AgHg2NpO6 (space group #2) was studied in r2SCAN+rVV10, where its energy above hull (E_hull) equals 59 meV per atom, its atomisation energy per atom equals 4.02 eV/atom, its crystallographic density D_x equals 9.43 g/cm^3 and its SOC-corrected formation energy equals -1.384 eV/atom. Within DFT (r2SCAN), ZrCu6Si2 (space group #123) is found to have a DOS at E_F of 0.35 per eV per atom. Within r2SCAN+rVV10, VTeSe (space group P-1) is found to have a ⟨q_Bader⟩(V) of 1.26 e, a ⟨q_Bader⟩(Te) of -0.48 e and a ⟨q_Bader⟩(Se) of -0.78 e. Within r2SCAN+rVV10, Ac3NCl6 (space group #2) is found to have a calculated energy gap of 4.02 eV. AgMnCr4S8 (space group #216) was studied in r2SCAN with spin–orbit coupling, where its spin-only magnetisation equals 0.72 T. Ti3N2 (space group #167) was studied in DFT (r2SCAN), where its absorptive part of the interband relative permittivity at 0.5 eV equals 69, its absorptive part of the interband relative permittivity at 0.75 eV equals 42, its absorptive part of the interband relative permittivity at 1 eV equals 32, its absorptive part of the interband relative permittivity at 1.25 eV equals 23, its absorptive part of the interband relative permittivity at 1.5 eV equals 19 and its absorptive part of the interband relative permittivity at 2 eV equals 20. Within r2SCAN+rVV10, C9H14ClNO4S2 (space group #2) is found to have a K_0 of 13 GPa. BaRhIn3Sn (space group Pmma) was studied in hybrid DFT (HSE06), where its calculated energy gap equals 0.00 eV. Within DFT (r2SCAN), Ag3GeF7 (space group #8) is found to have a K_0 of 46 GPa. Within r2SCAN+rVV10, BiIn2GaS6 (space group #11) is found to have a shear modulus of 24.5 GPa, an elastic modulus (E) of 61.7 GPa, a Poisson's ratio ν of 0.26, a crystallographic density D_x of 4.99 g/cm^3, a bulk modulus −V(∂P/∂V) of 41.3 GPa and a universal elastic anisotropy index of 0.53. Within DFT (r2SCAN), MgZrAs (space group #129) is found to have an ω_p of 4.79 eV, a root mean square (RMS) electron velocity on the Fermi surface of 5.99 ×10⁵ m/s, a product of electrical resistivity ρ and carrier mean free path λ of 14.3 ×10⁻¹⁶ Ω m², a minimum plasma frequency of 4.08 eV, a largest principal plasma frequency of 5.10 eV and a product of resistivity and electron mean free path along the most favourable axis of 12.3 ×10⁻¹⁶ Ω m². Within DFT (r2SCAN), Nb5GaSn2 (space group #140) is found to have a zz component of the Ga electric-field-gradient tensor in its principal axis system of 4.89 ×10²¹ V/m², a quadrupole asymmetry parameter for gallium of 0.00, an unsigned quadrupole coupling constant (QCC) of Ga of 20.2 MHz, a Ga NQR frequency ν_NQR (highest line) of 10.1 MHz, a zz component of the Sn electric-field-gradient tensor in its principal axis system of 10.5 ×10²¹ V/m² and a quadrupole asymmetry parameter for tin of 0.09. Within DFT (r2SCAN), TiV2W (space group Fm-3m) is found to have a magnetic moment of 0.69 μB/atom. CaAgPuCl6 (space group #163) was studied in r2SCAN+rVV10, where its spontaneous magnetization equals 0.24 T. C6N3S2F4 (space group C2/c) was studied in r2SCAN+rVV10, where its energy above hull (E_hull) equals 305 meV per atom, its atomisation energy per atom equals 5.07 eV/atom and its crystallographic density D_x equals 2.23 g/cm^3. Within r2SCAN+rVV10, PtAsS4 (space group C2/m) is found to have a normalized first moment of the occupied S 3p projected density of states about E_F of -3.92 eV.